Calculated properties

LiCoGa2 in Fm-3m, no. 225 / r2SCAN+rVV10 / compression modulus: 111 GPa
Fe8Os8Al28Si3 in P2, no. 3 / r²SCAN / compression modulus: 161 GPa